At the r²SCAN level, Ba₅Mg₄Ga₄ (I4/m) shows a nearest neighbours (Mg–Ga) of 2.82 Å and a nearest neighbours (Ba–Ga) of 3.38 Å. According to r2SCAN+rVV10, TiV₂Te₆ (C2/m) has a log moment slope with log volume of 0.49 and a hydrostatic bulk modulus of 33.0 GPa.